DFT results

When HfNbS3Te [P3m1] (+1.5% uniaxial strain along [1-100]) is calculated with LDA, the density of states within about 0.2 eV of the Fermi level is 0.563 states/eV per atom.

We ran BEEF-vdW on SrCoPdO6 [P312] and found that its net magnetic moment is 0.33 μB per atom.

When FePO [P2_1/c] is calculated with PBEsol, the volume is 10.4 Å³ per atom.

We ran B3PW91 on MgHg4STe4 [I-4m2] and found that its calculated band gap is 0.74 eV.

When ZnInSbTe [R3m] is calculated with LDA (remark: doubtful: the gap is so narrow that the bands may be inverted), the hole mass (harmonic mean over directions) is 0.056 m_e.

When Cd4HgSe5 [I4/mmm] is calculated with PBEsol, the volume is 22.5 Å³ per atom.

We ran PBEsol on Hf6RhPb2 [P-62m] (+2% uniaxial strain parallel to [0001]) and found that its volume is 21.2 Å³ per atom.

When La4AgAuGa4 [Cm] is calculated with AM05, the density of states within about 0.2 eV of the Fermi level is 0.813 states/eV per atom.

We ran rigid-ion Morse (force field) on Ba2Al2O5 [P4/mmm] (at p = 20 GPa) and found that its shear modulus (Hill average) is 47.80 GPa, its Young's modulus (Hill average) is 133.4 GPa, its elastic constant C11 is 261.3 GPa, its elastic constant C12 is 260.4 GPa, its elastic constant C13 is 145.0 GPa and its elastic constant C33 is 307.1 GPa.

We ran HSE06 on BaNiO2 [Cmcm] (+0.8% biaxial strain in the (100) plane) and found that its longest distance from Ni to its first shell of neighbours is 1.880 Å and its strain normal to the (100) plane is -0.393 %.

We ran r2SCAN on BaGa2B2O7 [Cmcm] (-4.5% equibiaxial strain in (001)) and found that its calculated band gap is 4.81 eV.

We ran SevenNet-0 (machine-learned potential) on Eu2GeN2O2 [P-3m1] and found that its bulk modulus is 85 GPa.